Computed values

Task: estimate the rev-vdW-DF2 result for the band of the bend of OH bonded to Si (mixed with the Si-O stretch of OH bonded to Si; 2 modes per cell) at the reacting site before the step O-SiMe3* + MgCp2 → O-Mg(C5H5)* + Si(C5H5)Me3 (earlier: SiMe3(NMe2) binds at O-H and loses NMe2 as HNMe2) on alpha-cristobalite SiO2 (101) surface carrying 4.9 × 10¹⁴ single silanols/cm² (1.6 nm² supercell) (remark: not checked against measurements).
Answer: surface-normal component of the infrared intensity per cell 210 km/mol